Compound & Symmetry & System & measured & Method & Remark & Result \\
\hline
Sr3Ca4Zn (110) surface & P4/mmm, #123 & 11.0 Å slab & - & DFT-HSE06 & - & calculated band gap 0.00 eV \\
CsKAc2Cl8 & Imma & - & - & DFT-PBEsol & - & enthalpy of formation -2.33 eV per atom \\
ScBi2SbTe6 & Pm, #6 & 2D form, 2-layer & - & DFT (LDA) & doubtful & conduction band minimum below the vacuum level 5.06 eV \\
NbTe2 & P-6m2, #187 & - & NbTe2 (phase not stated): band gap = 0 eV (metallic, no gap) & rVV10 & - & calculated band gap 0.00 eV \\